DFT results

compound, symmetry, case, theory, remark, result
C26H8Br2F14N2O4, P-1, at 2 GPa, rVV10, doubtful: two programs disagree under rVV10, CBM effective mass 2.12 m_e
Mn-Ru compound Mn₇Ru, I4/mmm, -, r2SCAN, not the ground state; doubtful, D_calc 9.249 g cm⁻³; average nearest-neighbor distance ⟨d_NN⟩ 2.445 Å; lattice constant a 3.521 Å; c 14.07 Å; mean first-shell distance at the Mn site 2.528 Å
NbPd₃Ge₂ (niobium palladium germanide), P6₃/mmc, -, r2SCAN, -, reflectivity R(λ = 589 nm) 48.37 %; n(193 nm) 1.648; 193 nm extinction coefficient 2.174
Nb6MnMg, Pm-3, -0.8% uniaxial strain along [111], OFR2, -, cell volume per atom 17 A^3/atom
Mg2Hg3S5, I-4m2, -, PET-OMAD-S (machine-learned potential), -, G_Hill 15.67 GPa; Hill-averaged Young's modulus 43.07 GPa; c11 85.12 GPa; c12 38.04 GPa; c13 51.29 GPa; c33 63.89 GPa
Ag₃TlTiS₄ (silver thallium titanium sulfide), P-43m, -, BEEF-vdW, -, cell volume per atom 28 A^3/atom
Co-Nb compound CoNb₆, I4/mmm, -, r2SCAN, -, lattice constant a 3.249 Å; c 22.32 Å; D_calc 8.690 g cm⁻³; average nearest-neighbor distance ⟨d_NN⟩ 2.770 Å; smallest first-neighbour distance of cobalt 2.713 Å; d_max from Co to its first coordination shell 2.713 Å
Fe-Co-Ni compound FeCoNi₃, R3m, -, MEAM (force field), -, c44 67.56 GPa; Voigt-Reuss-Hill Poisson ratio ν_VRH 0.318; longitudinal sound velocity v_l (polycrystalline) 5.945 km/s; aggregate shear-wave velocity V_S 3.069 km/s; Debye temperature from elastic constants 457.6 K
BaSnCuSe₃ (barium tin copper selenide), P2₁/m, +2% isotropic strain within the (010) plane, AM05, -, electronic DOS in a window of about ±0.4 eV centered on the Fermi energy 0.482 states/eV per atom
ZrV₂S (zirconium vanadium sulfide), Cmcm, using the ZrTi₂S cell parameters, r²SCAN+SOC, -, electronic DOS in a window of about ±0.2 eV centered on the Fermi energy 0.564 states/eV per atom
BaEuAg₂Cu₂Ge₄, C222, uniaxial [001] strain of -1%, CHGNet 0.3.0 (machine-learned potential), -, cell volume per atom 21 A^3/atom
SrSbAsO₆, P312, "[1-100], [0001] shear strain component = +4.5%", PBEsol, -, theoretical bandgap energy 3.1 eV
MgHg₅Te₆ (magnesium mercury telluride), P3m1, uniaxial [11-20] strain of +0.5%, M06-SX, -, theoretical smallest valence-to-conduction band gap at the same k-point 0.395 eV
In₂Al₄As₅Bi, P3m1, -1.5% isotropic strain within the (0001) plane, HSE06, -, cell volume per atom 25 A^3/atom
Na₂H₄InO₄F, P4/nmm, -, evGW0@PBEsol, -, theoretical bandgap energy 6.6 eV
SrNbSe₃ (strontium niobium selenide), Pm-3m, -, PBEsol, -, formation energy from the elements -1.1 eV atom⁻¹